Computed values

TmCd3 (Pm-3m)
functional: PBEsol+SOC
density of states within about 0.2 eV of the Fermi energy: 2.557 states/eV per atom
maximum site-projected spin moment: 1.100 Bohr magnetons
largest magnitude of the atomic orbital moment μ_L: 2.096 Bohr magnetons

HfMoS2Te2 (P-6m2, no. 187)
functional: DFT (LDA)
density of states within about 0.2 eV of the Fermi energy: 0.496 states/eV per atom

YScSe (P4/nmm, no. 129), +1.6% (001) biaxial strain, out-of-plane dimension fixed
functional: DFT-PBEsol
density of states within about 0.2 eV of the Fermi energy: 0.844 states/eV per atom
energy relative to the unstrained structure: 6.156 meV/atom
mean in-plane normal stress in the tension-positive convention: 2.919 GPa

Ta2Ir (I4/mmm, no. 139), +1% uniaxial strain parallel to [001]
functional: MS2
density of states within about 0.2 eV of the Fermi energy: 0.895 states/eV per atom
Fermi velocity averaged over the Fermi surface: 4.059 10⁵ m/s
energy relative to the unstrained structure: 1.193 meV/atom
longitudinal stress in uniaxial tension (+) or compression (−): 2.604 GPa

La3YIn4 (P4/mmm, no. 123)
functional: WC
density of states within about 0.2 eV of the Fermi energy: 0.568 states/eV per atom

VSn (P2_13, no. 198)
functional: DFT-HSE06
density of states within about 0.2 eV of the Fermi energy: 0.421 states/eV per atom
elastic modulus C11: 133.5 GPa
elastic modulus C12: 141.4 GPa
elastic modulus C44: -67.92 GPa

RuMo2SiN2 (P4mm, no. 99)
functional: DFT-PBEsol
density of states within about 0.2 eV of the Fermi energy: 0.773 states/eV per atom

ScAsS2 (C2/c, no. 15)
functional: DFT-r2SCAN
density of states within about 0.2 eV of the Fermi energy: 0.201 states/eV per atom